Calculated properties

gas-phase dissociation Ru(allyl)Br(CO)2⁺ → Ru(allyl)Br(CO) + CO⁺
functional: ωB97M-V//ωB97X-D3(BJ)
remark: not checked against measurements
reaction energy for dissociation at 0 K: 7.28 eV

reaction Rh(CH2CHCH2)3* + O* → Rh(CH2CHCH2)2* + CH2CHCH2O* on Rh(111) precovered with 5.7 CO per nm², surface cell area 1.57 nm²
functional: harmonic transition-state theory on RPBE//rev-vdW-DF2
remark: the barrier may be too low, as DFT didn't follow the whole path; DFT didn't follow the whole path
200 °C forward rate constant per site at unit coverages, log10(k/s⁻¹): -3.0
300 °C forward rate constant per site at unit coverages, log10(k/s⁻¹): -0.2
400 °C forward rate constant per site at unit coverages, log10(k/s⁻¹): 1.8
log10 of the reverse rate constant in s⁻¹ at 300 °C, per site at unit coverages: -2.5

gallium(III) antimonide (F-43m), C_Ga at the (110) APB, charge state +1
functional: r2SCAN (VASP)
remark: not checked against measurements; the reference site may not be converged
segregation energy at the site closest to the fault plane (negative = bound): -0.575 eV

reaction of adsorbed cyclo[CCH(O)CHCHCHCH] with adsorbed O to adsorbed cyclo[CCH(O)CCHCHCH] and OH on Mo(111)
functional: harmonic transition-state theory on RPBE//rev-vdW-DF2
200 °C forward rate constant per site at unit coverages, log10(k/s⁻¹): -0.3
300 °C forward rate constant per site at unit coverages, log10(k/s⁻¹): 2.1
400 °C forward rate constant per site at unit coverages, log10(k/s⁻¹): 3.8
log10 of the reverse rate constant in s⁻¹ at 300 °C, per site at unit coverages: 3.3

gas-phase reaction [In(OtBu)]2 → 2 In(OtBu)
functional: a collision-limit estimate on PBE0-D3(BJ)
remark: not checked against measurements
log10(k∞,max/s⁻¹) at 200 °C: 4.5
log10(k∞,max/s⁻¹) at 300 °C: 7.2
log10(k∞,max/s⁻¹) at 400 °C: 9.0

Re–Re pair (neutral atoms, isolated), zero of energy at infinitely separated atoms, lowest electronic state obtained
functional: scalar-relativistic Hartree-Fock
remark: not checked against measurements
interaction potential at an internuclear distance of 0.45 Å: 7424.0 eV
interaction potential at an internuclear distance of 0.5 Å: 5219.0 eV
interaction potential at an internuclear distance of 0.6 Å: 2630.6 eV
interaction potential at an internuclear distance of 0.7 Å: 1425.9 eV
interaction potential at an internuclear distance of 0.8 Å: 809.2 eV
interaction potential at an internuclear distance of 0.9 Å: 472.1 eV

monoclinic gallium sesquioxide, P_O center, charge +2, spin 1/2, on the O site with 3 Ga at a mean 1.91 Å, about C1 symmetry, nucleus: O with 1 P at 1.64 Å and 2 Ga at 1.95 to 2.23 Å, 1.64 Å from the atom with the most spin
functional: r2SCAN on HSE06 geometries
remark: this charge is never the stable one; in a test radical the isotropic part was over 25% off the all-electron value
isotropic ¹⁷O hyperfine constant A_iso: -17.5 MHz
¹⁷O axial hyperfine parameter b with A∥ = a + 2b: -15.5 MHz

gas-phase ion-pair formation e⁻ + InMe(OMe) → In(OMe)⁺ + CH3⁻ + e⁻
functional: r2SCAN-D4//ωB97X-D3(BJ)
remark: not checked against measurements
thermochemical reaction threshold ΔE(0 K): 9.01 eV

180-degree domain wall lying in (100) in ferroelectric Pca21 ZrO2, with the tetragonal pattern reversed and the polar layers in register, at +2% biaxial strain across the polar axis
functional: HSE06 on r2SCAN+rVV10 geometries
remark: not checked against measurements
wall energy: 403.6 mJ/m²
collective domain-wall motion barrier (one step, O crossing the cation plane): 17.6 mJ/m²

aqueous cleavage of the Hf-N bond of Hf(NH2)3-NHHf(NH2)3 (a cluster model of a nitrogen-rich nitride of Hf) by HF2⁻, with 3 extra explicit water molecules and 1 M etchant, route where the new group first attaches to the metal
functional: PBE0-D3(BJ)/SMD//B3LYP-D4
remark: this method missed its lab check; the change with temperature is unreliable; the metal has fewer neighbors than in many solids, so may react far more easily than its film; the metal may hold too few waters; ωB97M-V's barriers on metals are below measured ones; forms with a further bridge, which can be much lower, were left out
log10 of the Eyring rate constant per bond (s⁻¹) at 80 °C and 1 M etchant: 5.6

low-density amorphous structure of InGaZnO4 at 5.53 grams per cubic centimetre, O atom (bonded to 1 In, 1 Ga and 1 Zn; 3.20 Å from the defect) at an O vacancy holding two H (charge +2; as one H on metal and a hydroxyl; the missing O was bonded to 1 In, 1 Ga and 1 Zn; nearest metals Zn at 1.9 Å, In at 2.1 Å, Ga at 2.7 Å, Zn at 3.4 Å and Zn at 3.4 Å)
functional: r²SCAN
remark: not checked against measurements; a learned potential made the glass; without the cell's charged background, about 0.2 eV higher per unit of positive charge; with the core hole its sign may differ
initial-state ΔBE(O 1s) vs. the O mean in the defect-free film: 0.08 eV
change in the atom's initial-state O 1s binding energy on introducing the defect: 0.15 eV

polar orthorhombic (Pca21) HfO2, (101) orientation, +1% biaxial strain, uniform P reversal, polar ↔ spacer layer exchange
functional: r2SCAN+rVV10
remark: this method missed its lab check; real films switch at far lower fields
ideal coercive field from the steepest point of the switching energy profile, forward: 17.2 MV/cm
intrinsic coercive field from the maximum slope of the switching path, backward: 17.2 MV/cm